RPBE ΔSCF on r2SCAN+rVV10 geometries predicts that a surface Rh atom (bonded to 9 Rh, and to F of the adsorbate; level with the adsorbate-free surface's top heavy atom; one of 6 alike) beside reacted F2 (split into 2 × F (on Rh)) on bare (111)-oriented rhodium surface (coverage 1.01 × 10¹⁴ cm⁻²) (remark: its lab check passed, but had no case like this; other products may be lower) has a core-level Rh 3d5/2 binding energy (from the Fermi level, calibrated to one measured line) of 306.83 eV and a core-level Rh 3d5/2 binding-energy shift (relative to the substrate's own line) of -0.39 eV.